Calculations on BTe in P63/mmc with HSE yield a calculated bandgap energy of 1.54 eV. Calculations on rubidium pentafluoroaluminate in Pnma with HSE yield a calculated bandgap energy of 9.06 eV. With r2SCAN+rVV10, we obtain for InSbTe3 in R3m a calculated bandgap energy of 0.12 eV. Calculations on Y7Cu16NiO32 in P1 with r2SCAN+U yield a calculated bandgap energy of 0.48 eV. As measured, Ga8O5(BO4)(BO3)3 (C2/m) has a band gap of 4.46 eV (powder, sol-gel synthesis). With HSE, we obtain for Ga8O5(BO4)(BO3)3 in Cm a calculated bandgap energy of 4.80 eV. Calculations on AgTaO3 in R-3c with r²SCAN yield a calculated bandgap energy of 2.30 eV. Calculations on Sr5ZnNb36O96 in C2 with HSE yield a calculated bandgap energy of 3.39 eV. Calculations on TbBi3S6 in P21/m with HSE (remark: 4f levels left out) yield a calculated bandgap energy of 1.79 eV.